DFT results

When the band of the antisymmetric C-H stretch of CH3 bonded to N (the lower in wavenumber of 2 such; 4 modes per cell) at the reacting site after the step O-H* + Hf(NEtMe)4 → O-Hf(NEtMe)3* + HNEtMe on 2×1-reconstructed (100) face of silicon with each row consisting of identically oriented OH–Si–Si–H dimers (1.2 nm² per periodic cell) is calculated with rev-vdW-DF2 (remark: not checked against measurements; the product may have lower forms), the infrared intensity (per cell, field normal to the surface) is 27 km/mol.

When the band of the umbrella of CH3 bonded to Si (mixed with the rock of CH3 bonded to N; 2 modes per cell) at the reacting site after the step O-H* + SiMe2(NMe2)2 → O-SiMe2(NMe2)* + HNMe2 on α-cristobalite SiO2(101) with 4.9 single silanols per nm² (1.6 nm² cell) is calculated with PBEsol (remark: not checked against measurements; the product may have lower forms), the infrared intensity (per cell, field normal to the surface) is 29 km/mol.